DFT results

Task: estimate the r2SCANh result for Ga7BiLa24O48 (space group No. 8).
Answer: ρ 6.26 g/cm³ and energy relative to the most stable decomposition products 13 meV/atom

Q: What does r2SCAN meta-GGA give for Ti2CrB6 (space group P6/mmm)?
A: The ρ is 4.73 g/cm³, the energy relative to the most stable decomposition products is 12 meV/atom, the E_coh per atom is 6.40 eV/atom and the electronic DOS g(E_F) is 0.18 per eV per atom.

Task: estimate the r2SCAN meta-GGA result for La8Ge5S (space group No. 82).
Answer: ρ 6.21 g/cm³, energy relative to the most stable decomposition products 39 meV/atom, E_coh per atom 4.97 eV/atom and electronic DOS g(E_F) 0.70 per eV per atom

Task: estimate the r2SCAN+rVV10 result for Bi3SbS6 (space group No. 11).
Answer: ρ 6.24 g/cm³, energy relative to the most stable decomposition products 3 meV/atom and E_coh per atom 3.31 eV/atom